Calculated properties

clean Mo(110) surface, reaction MoO2(acac)2 → C10H13MoO6* + H* (by C-H scission; MoO2(acac)2 = bis(acetylacetonato)dioxomolybdenum), slab cell with a surface area of 1.54 nm² by r²SCAN+rVV10 (remark: other bonds change too) → Bader charge of the reacting C atom at the transition state -0.13 e, Bader charge of the reacting H atom at the transition state -0.17 e
clean W(110) surface, reaction HfCp2Cl2 → C10H9Cl2Hf* + H* (by C-H scission; HfCp2Cl2 = dichlorobis(cyclopentadienyl)hafnium) at a full inhibitor layer of bis(dimethylamino)dimethylsilane (bound by SiMe2(NMe2)2 → SiC4H12N* + C2H6N*; 1.3 per nm²), slab cell with a surface area of 1.48 nm² by r²SCAN+rVV10 (remark: the inhibitors move aside, over an unknown barrier) → Bader charge of the reacting C atom at the transition state -0.31 e, Bader charge of the reacting H atom at the transition state -0.10 e
clean Ru(0001) surface, reaction Ru(chd)(CO)3 → C9H7O3Ru* + H* (by C-H scission; Ru(chd)(CO)3 = tricarbonyl(1,3-cyclohexadiene)ruthenium) at a full inhibitor layer of acetylacetone (enol) (bound by Hacac → C5H7O2* + ½ H2; 2.5 per nm²), slab cell with a surface area of 1.57 nm² by r²SCAN+rVV10 (remark: the inhibitors move aside, over an unknown barrier) → Bader charge of the reacting C atom at the transition state -0.13 e, Bader charge of the reacting H atom at the transition state -0.08 e
a-SiO2 (4.1 OH/nm²), reaction [CO2]H* + RuO4 → [CO2]ORuO2(OH)* at a full inhibitor layer of HCOOH (bound by HCOOH + OH* → CHO2* + H2O; 4.1 per nm²), slab cell with a surface area of 1.45 nm² by r²SCAN+rVV10 (remark: an unconfirmed saddle; one patch of a glass that a learned potential made; the slab has a lower form) → Bader charge of the reacting C atom at the transition state 1.67 e, Bader charge of the reacting H atom at the transition state 0.34 e
bare Cu(111), reaction CoCp2 → C10H9Co* + H* (by C-H scission; CoCp2 = bis(cyclopentadienyl)cobalt) at a full inhibitor layer of acetylacetone (enol) (bound by Hacac → C5H7O2* + ½ H2; 2.7 per nm²), 1.48 nm² cell by r²SCAN+rVV10 (remark: the inhibitors move aside, over an unknown barrier) → Bader charge of the reacting C atom at the transition state -0.31 e, Bader charge of the reacting H atom at the transition state -0.04 e
bare TiN(100) surface, reaction C5H4N* + H2 → pyridine + H* at a full inhibitor layer of pyridine (bound by pyridine → C5H4N* + ½ H2; 4.5 per nm²), slab cell with a surface area of 1.78 nm² by r²SCAN+rVV10 → Bader charge of the reacting C atom at the transition state 0.20 e, Bader charge of the reacting N atom at the transition state -1.31 e
bare Co(0001), reaction Ru(tmm)(CO)3 → C7H5O3Ru* + H* (by C-H scission; Ru(tmm)(CO)3 = tricarbonyl(trimethylenemethane)ruthenium), 0.84 nm² cell by r²SCAN+rVV10 → Bader charge of the reacting C atom at the transition state -0.41 e, Bader charge of the reacting H atom at the transition state -0.09 e
a-Si3N4 surface bearing 4.3 NH2 groups and 4.3 NH groups per nm², reaction [C2HN3]H* + RuO4 → [C2HN3]ORuO2(OH)* at a full inhibitor layer of 1,2,4-triazole (bound by triazole + NH2* → C2H2N3* + NH3; 3.4 per nm²), slab cell with a surface area of 1.16 nm² by r²SCAN+rVV10 (remark: one patch of a glass that a learned potential made; the slab has a lower form) → Bader charge of the reacting C atom at the transition state 1.00 e, Bader charge of the reacting H atom at the transition state 0.27 e
H-covered 4H-SiC(000-1), reaction AlCH3(g) + H* → AlH(CH3)* (insertion in a surface bond) at a surface C atom, 0.98 nm² cell by r²SCAN+rVV10 → Bader charge of the reacting C atom at the transition state -2.56 e, Bader charge of the reacting H atom at the transition state -0.40 e, Bader charge of the reacting Al atom at the transition state 1.54 e
GaN(10-10), with one NH2 on each top Ga and one H on each top N, reaction N-GaMe2* + NH2 → N-GaMe(CH2)* + NH3 (hydrogen abstraction by a radical; following N-H* + GaMe3 → N-GaMe2* + CH4; the grafted Ga is bonded to one N and one NH2 of the surface), 0.99 nm² cell by r²SCAN+rVV10 (remark: charges from the smooth valence density) → Bader charge of the reacting C atom at the transition state -0.48 e, Bader charge of the reacting H atom at the transition state 0.21 e, Bader charge of the reacting N atom at the transition state -1.00 e
bare Pt(111), reaction HfCpCl3 → C5H4Cl3Hf* + H* (by C-H scission; HfCpCl3 = trichloro(cyclopentadienyl)hafnium), 1.07 nm² cell by r²SCAN+rVV10 (remark: its electronic state is in doubt) → Bader charge of the reacting C atom at the transition state -0.27 e, Bader charge of the reacting H atom at the transition state 0.12 e
(10-10) surface of AlN with one NH2 group on each outermost aluminum atom and one hydrogen atom on each outermost nitrogen atom, reaction N-AlMeCl* + H → N-AlCl(CH2)* + H2 (hydrogen abstraction by a radical; following N-H* + AlMe2Cl → N-AlMeCl* + CH4; the grafted Al is bonded to one N and one NH2 of the surface), lateral cell size 0.93 nm² by r²SCAN+rVV10 (remark: charges from the smooth valence density) → Bader charge of the reacting C atom at the transition state -0.73 e
clean Rh(111) surface, reaction BuSH → C4H9S* + H* (by C-H scission; BuSH = butanethiol), slab cell with a surface area of 0.99 nm² by r²SCAN+rVV10 (remark: r2SCAN+rVV10's magnetism here may be an artefact) → Bader charge of the reacting C atom at the transition state -0.10 e, Bader charge of the reacting H atom at the transition state 0.00 e
bare IrO2(110) surface, etch step CH3Cl(g) → CH3 (on 1 Ir) + Cl (on 1 Ir) (CH3Cl breaking its C-Cl bond), A = 1.20 nm² per surface cell by r²SCAN+rVV10 → Bader charge of the reacting C atom at the transition state -0.09 e, Bader charge of the reacting Cl atom at the transition state -0.25 e